Computed values

With r²SCAN+D3(BJ)-ATM, we obtain for triclinic ZrGe2Si3O12 [P1] (remark: doubtful: it includes the strain energy of another functional's geometry) an enthalpy of mixing ΔH_mix from the P2 end members GeSiO4 and ZrSiO4 of 1.313 meV atom⁻¹.